First-principles data

pre-reaction complex of the gas-phase ligand exchange MoO2Br2 + Al(CH3)2Cl → MoO2BrCl + Al(CH3)2Br, S = 0 by ωB97X-D3(BJ) -> relative entropy at 298 K and 1 bar (vs. separated reactants) -186.3 J/(mol K), bond length d_O–Al of the additional bond between the two reacting species 1.92 Å, Mayer bond order (MBO) of the additional O–Al bond linking the reactants 0.51, Hirshfeld charge of the first reactant fragment 0.11 e